DFT results

Calculations on ruthenium nickel silicide (RuNiSi2) (P2_1) (at a (001) biaxial strain of -2%) with PBEsol yield a lattice constant a of 4.468 Å, a lattice constant b of 4.510 Å and a lattice constant c of 4.652 Å. With PBE+D3(BJ), we obtain for Te substituting for Se in TiSnS3Se (P3m1) (1 in 4) a lattice constant a of 3.565 Å, a lattice constant c of 11.68 Å, a mean distance from the doped site to its 3 nearest neighbours of 2.803 Å and a change in volume per atom of 1.708 %.